DFT results

| compound | case | theory | remark | binding energy E$_{b}$ of the zinc 2p3/2 level with respect to the vacuum level of the surface without adsorbates (calibrated to one measured line) [eV] |
|---|---|---|---|---|
| hydroxylated wurtzite ZnO(10$\bar{1}$0) with 3.0 on-top OH, 3.0 μ-OH and 3.0 H$_{2}$O per square nanometre | Zn atom (in C2H5Zn; bonded to C, and to 2 O of the surface) of the adsorbed product of the step O-H* + ZnEt2 → O-ZnEt* + C2H6, surface coverage 0.75 nm⁻² | HSE06 ΔSCF on r²SCAN+rVV10 geometries | its lab check passed, but had no case like this; its calibration, in a metal, may not carry over; the product may have lower forms | 1026.82 |